Simulation summary

layered LiRhO2 / r²SCAN / compression modulus 135 GPa
Y2FeCo2 (Immm, no. 71) / r²SCAN / volume 18.1 Å³ per atom
UHSBr (R3m, no. 160) / r2SCAN+rVV10 / U 6d electron count per atom (filled states) 2.5 / U 5f electron count per atom (filled states) 2.8 / occupied U 5f band center relative to the valence band maximum -0.86 eV / H 1s electron count per atom (filled states) 1.0 / occupied H 1s band center relative to the valence band maximum -4.09 eV / S 3p electron count per atom (filled states) 4.3
Ba3EuNb2O9 (P-3m1, no. 164) / r²SCAN / Eu local moment 6.38 Bohr magnetons / Nb local moment 0.08 Bohr magnetons